Computed values

NiPdGe (space group No. 129) (uniaxially strained by -0.5% along [001]) was studied in hybrid DFT (HSE06), where its density of states within about 0.2 eV of the Fermi level equals 0.131 states/eV per atom, its energy relative to the unstrained cell equals 0.225 meV/atom and its uniaxial stress, positive in tension equals -1.125 GPa.
Within DFT (PBEsol), BiNi6V (space group No. 123) (biaxially strained by -3% in the (001) plane) is found to have a density of states within about 0.2 eV of the Fermi level of 0.779 states/eV per atom, an energy relative to the unstrained cell of 18.95 meV/atom and a mean in-plane stress, positive in tension of -9.168 GPa.
Hg2Ca3P4 (space group No. 12) (same cell size and shape as Ca3Zn2P4) was studied in DFT (LDA), where its density of states within about 0.2 eV of the Fermi level equals 0.117 states/eV per atom.
Al3Fe2 (space group No. 164) was studied in DFT (PBEsol) (remark: not the ground state), where its density of states within about 0.2 eV of the Fermi level equals 0.845 states/eV per atom, its spin polarisation near the Fermi level equals -53.55 %, its shear modulus (Hill average) equals 59.90 GPa, its Young's modulus (Hill average) equals 154.1 GPa, its elastic constant C11 equals 201.8 GPa and its elastic constant C12 equals 113.3 GPa.
Sn4Sr (space group No. 139) was studied in rev-vdW-DF2, where its density of states within about 0.2 eV of the Fermi level equals 0.473 states/eV per atom.
Zr3N2 (space group No. 166) (at a pressure of 4.5 GPa) was studied in hybrid DFT (HSE06) (remark: doubtful: the average over energy may be far from the value at the Fermi level itself, and can even change the other way), where its density of states within about 0.2 eV of the Fermi level equals 0.294 states/eV per atom.
AlAgMg2Ba (space group No. 107) was studied in DFT (LDA), where its density of states within about 0.2 eV of the Fermi level equals 0.816 states/eV per atom.
Within hybrid DFT (HSE06), LiSrO2 (space group No. 123) is found to have a density of states within about 0.2 eV of the Fermi level of 0.598 states/eV per atom and a mean Fermi velocity of 3.295 10⁵ m/s.
Within DFT (r2SCAN), LiAuCa (space group No. 44) (same cell size and shape as CaAuAg) is found to have a density of states within about 0.2 eV of the Fermi level of 0.444 states/eV per atom.
Mo2Si3C5 (space group No. 160) (uniaxially strained by -1.5% along [0001]) was studied in r2SCAN+D3(BJ)+SOC, where its density of states within about 0.2 eV of the Fermi level equals 0.302 states/eV per atom.
AgPd3Hf2 (space group No. 99) was studied in DFT (PBEsol), where its density of states within about 0.2 eV of the Fermi level equals 0.373 states/eV per atom, its shear modulus (Hill average) equals 65.96 GPa, its Young's modulus (Hill average) equals 175.1 GPa, its elastic constant C11 equals 218.0 GPa, its elastic constant C12 equals 159.4 GPa and its elastic constant C13 equals 121.6 GPa.
RhYC2 (space group No. 38) (+2% uniaxial deformation along [010], cell otherwise fixed) was studied in DFT (PBEsol), where its density of states within about 0.2 eV of the Fermi level equals 0.204 states/eV per atom, its energy relative to the unstrained cell equals 5.896 meV/atom and its uniaxial stress, positive in tension equals 7.167 GPa.
Within DFT (r2SCAN), YC6 (space group No. 166) (same cell size and shape as CaC6) is found to have a density of states within about 0.2 eV of the Fermi level of 0.217 states/eV per atom.
NiFe5 (space group No. 123) (uniaxially strained by +3% along [001]) was studied in DFT (PBEsol) (remark: not the ground state), where its density of states within about 0.2 eV of the Fermi level equals 0.887 states/eV per atom, its spin polarisation near the Fermi level equals 3.50 %, its largest spin moment on one atom equals 2.379 μB, its energy relative to the unstrained cell equals 7.776 meV/atom and its uniaxial stress, positive in tension equals 7.747 GPa.
LiAuSrSi2 (space group No. 119) was studied in hybrid DFT (HSE06), where its density of states within about 0.2 eV of the Fermi level equals 0.282 states/eV per atom, its shear modulus (Hill average) equals 49.83 GPa, its Young's modulus (Hill average) equals 120.2 GPa, its elastic constant C11 equals 125.8 GPa, its elastic constant C12 equals 24.24 GPa and its elastic constant C13 equals 45.31 GPa.
Ta2CO (space group P3m1) was studied in AM05, where its density of states within about 0.2 eV of the Fermi level equals 0.166 states/eV per atom and its mean Fermi velocity equals 3.386 10⁵ m/s.